Computed values

DFT (PBEsol) predicts that S incorporated on the Cl sublattice in a sheet of WO<sub>2</sub>Cl<sub>2</sub> (with 12.5% sulfur) (remark: doubtful) has an E<sub>vac</sub> − E<sub>VBM</sub> of 6.92 eV. HSE06 hybrid DFT predicts that tetragonal barium strontium lead oxide Ba<sub>2</sub>SrPbO<sub>5</sub> (P-42m, #111) (remark: doubtful: the cell and its end members may not have kept one structure) has a mixing energy relative to Ba<sub>3</sub>PbO<sub>5</sub> and Sr<sub>3</sub>PbO<sub>5</sub> in the P-43m structure of 3.632 meV per atom.